{"compound": "HfZrO4", "space_group": "Pc", "system": "C on O's site next to Mg on Hf's site, polar orthorhombic phase, Hf and Zr in alternate (001) planes, charge -1, spin 1/2, on the O site with 2 Hf and 1 Zr at a mean 2.11 Å, about C1 symmetry, nucleus: Hf with 6 O at 2.10 to 2.38 Å and 1 C at 2.21 Å, 2.21 Å from the atom with the most spin", "method": "DFT-HSE06", "remark": "the isotropic part lacks core polarization", "¹⁷⁷Hf principal hyperfine coupling constant (smallest in magnitude) [MHz]": 88.8, "hafnium-177 hyperfine interaction tensor eigenvalue with the middle absolute value [MHz]": 91.6, "¹⁷⁷Hf principal hyperfine coupling constant (largest in magnitude) [MHz]": 115}